| Formula | Space group | Case | Method | Result |
|---|---|---|---|---|
| Mn2GaAl2Pb | P4mm | - | LDA | density of states within about 0.2 eV of the Fermi energy 0.403 states/eV per atom; spin polarisation of the electronic states near the Fermi level -18.95 %; largest local spin magnetic moment μ_spin 2.045 μB |
| InSnTe₂ | P4/mmm | +1% biaxial strain in the (001) plane | GGA-PBEsol | volume 30.7 Å³/atom |
| V2PBr | Amm2 | at 5 GPa | r²SCAN | density of states within about 0.4 eV of the Fermi energy 0.711 states/eV per atom |
| AlB₃N₄ | Pm | +2% uniaxial strain along [100] | GGA-PBEsol | calculated E_gap 2.76 eV |